Computed values

1. ScAuO3 (No. 65): MACE-MPA-0 (machine-learned potential) G_VRH 46.00 GPa, Young's modulus E in the Hill approximation 122.6 GPa, Poisson's ratio from the Hill-averaged bulk and shear moduli 0.333, polycrystalline longitudinal sound velocity 5.078 km/s, polycrystalline transverse sound velocity 2.541 km/s, ΘD (elastic) 356.3 K
2. Hg7Se6Te (R3m), at 0.5 GPa: SevenNet-0+D3(BJ) (machine-learned potential) volume per atom 30.0 Å3/atom
3. TiRu4 (No. 87): r²SCAN theoretical density 10.72 g/cm^3, mean nearest-neighbor separation 2.614 Å, a 6.073 Å, lattice parameter c 3.799 Å, avg. NN distance at the Ru site (12 neighbors) 2.702 Å
4. AgBiOTe (No. 129), +0.75% shear deformation between [001] and [110]: HSE06 calculated smallest valence-to-conduction band gap at the same k-point 0.947 eV, strain energy per atom 0.069 meV per atom, shearing stress 0.160 GPa
5. Ti4AuSiN2 (No. 187): r²SCAN DOS near EF (about ±0.2 eV) 0.428 states/eV per atom
6. Ti4TaWAl6 (No. 12): r²SCAN ΔEf -0.36 eV per atom
7. ScPdSn (F-43m): r²SCAN ΔEf -0.88 eV per atom
8. La2MnO2 (No. 139): PBEsol (remark: not the ground state) stiffness matrix element C13 34.63 GPa, stiffness matrix element C33 65.80 GPa, stiffness matrix element C44 8.63 GPa, maximum local spin moment 4.308 Bohr magnetons, Poisson's ratio from the Hill-averaged bulk and shear moduli 0.327, polycrystalline longitudinal sound velocity 3.757 km/s
9. iron monoboride (FeB) (No. 63): r2SCAN+rVV10 magnetic moment per atom 0.96 Bohr magnetons per atom; vs observed: FeB (Pnma): saturation moment per atom 0.56 μB (extrapolated to 0 K)
10. ε-tricobalt nitride: r²SCAN volume per atom 9.5 Å3/atom
11. TiMo2N (No. 129): LDA DOS near EF (about ±0.2 eV) 0.580 states/eV per atom
12. Na2LiRhH6 (P-3m1), +1.6% biaxial strain in the (0001) plane, other dimensions held: r²SCAN (remark: without LO-TO splitting) highest phonon wavenumber at q = 0 (without LO–TO splitting) 1914 cm⁻¹
13. CsRb2TlCl6 (No. 146): HISS (remark: without LO-TO splitting) highest phonon wavenumber at q = 0 (without LO–TO splitting) 264 cm⁻¹
14. ordered MgAs0.5P3.5 (No. 1): TPSS direction-averaged hole mass mh (harmonic mean) 0.360 m0, mixing enthalpy with respect to P21/c MgP4 and P21/c MgAs4 13.52 meV per atom
15. TiVGe (No. 139), +1% [100] uniaxial strain, lateral dimensions fixed: PBEsol lowest zone-centre optic mode frequency (negative when imaginary) 130.0 cm⁻¹
16. Rb2Cu2SSe (Amm2): r²SCAN lowest zone-centre optic mode frequency (negative when imaginary) 31.56 cm⁻¹, average ε∞ 4.034, long-wavelength refractive index n∞ averaged over polarisation directions 2.008